α-cristobalite SiO2(101) surface with 4.9 single silanol groups per nm², band of the antisymmetric Hf-Cl stretch of Cl bonded to Hf (one mode per cell) at the reacting site after the step Sn-O-H* + HfCl4 → Sn-O-HfCl3* + HCl (earlier: SnCl4 binds at O-H and loses Cl as HCl, then H2O replaces the grafted group's Cl with OH, releasing HCl (three times)), lateral cell size 1.6 nm² by GGA-PBEsol (remark: the product may have lower forms) -> mean internuclear distance r of the bonds taking part in the stretch 2.389 angstrom
bare Ru(0001), band of the Mo-Cl stretch of Cl bonded to Mo (mixed with the Ru-O stretch of O bonded to Mo and Ru; one mode per cell) at the reacting site before the step MoO2Cl* → MoO2* + Cl* (earlier: MoO2Cl2 dissociates at its bond to Cl), 1.0 nm² cell by GGA-PBEsol -> mean internuclear distance r of the bonds taking part in the stretch 2.253 angstrom
hydroxylated monoclinic HfO2(-111) slab carrying 2.3 bridging and 2.3 terminal OH groups per square nanometer, band of the antisymmetric Mo-F stretch of F bonded to Mo (mixed with the Mo-O stretch of OH bonded to Hf and Mo; one mode per cell) at the reacting site after the step O-MoF5* + H2O → O-MoF4(OH)* + HF (earlier: MoF6 binds at O-H and loses F as HF), lateral cell size 1.3 nm² by rev-vdW-DF2 (remark: other bonds also changed, which the equation doesn't show; the product may have lower forms) -> mean internuclear distance r of the bonds taking part in the stretch 1.885 angstrom
OH/Si(111) at 1 ML coverage (one OH atop each surface Si), band of the O-H stretch of weakly hydrogen-bonded OH bonded to Si (one mode per cell) at the reacting site after the step O-H* + MoO2Cl2 → O-MoO2Cl* + HCl, lateral cell size 1.2 nm² by GGA-PBEsol (remark: an idealized termination; the product may have lower forms) -> mean internuclear distance r of the bonds taking part in the stretch 0.982 angstrom